Computed values

diamond cubic Si (Fd-3m), Cd on Si's site, net spin 3 μB at charge +1 and 2 μB at charge 0 | r2SCAN (remark: the spin is unsure; one charge would lose its carrier to a band; such values missed their lab check) | luminescence band width at 0 K for capture of an electron by the defect with charge +1: 0.09 eV
monoclinic HfO2 (P21/c), Sc on Hf's site next to a vacancy of O, on the O site with 4 Hf neighbours at a mean 2.20 Å, net spin 1 μB at charge 0 and 0 μB at charge -1, in a metastable form at charge 0 | r2SCAN (remark: the host also self-traps holes; such values missed their lab check) | emission FWHM at 0 K for hole capture in charge state -1: 0.48 eV